Computed values

freestanding (111)-oriented monoclinic ZrO2 (P21/c) thin film with a thickness of 6 cation layers, bare, doped with 1 Ti for Zr per 49 Å² cell, dopants in the middle layers; LDA on r2SCAN+rVV10 geometries (remark: not checked against measurements); solution energy (taking up rutile TiO2 and giving off monoclinic ZrO2): 0.327 eV per Ti; magnitude of the change on doping in the vacuum-level step: 0.19 eV
a free-standing (001) film of 6 cation layers cut from antipolar orthorhombic (Pbca) HfO2, indexed on a 10.0 × 5.2 × 5.0 Å cell, bare, doped with 1 Ti for Hf per 52 Å² cell, dopants in the outermost cation layer; r2SCAN+rVV10 (remark: not checked against measurements); solution energy (taking up rutile TiO2 and giving off monoclinic HfO2): -0.761 eV per Ti; change on doping in the vacuum-level step (face near the dopants minus far face): -0.55 eV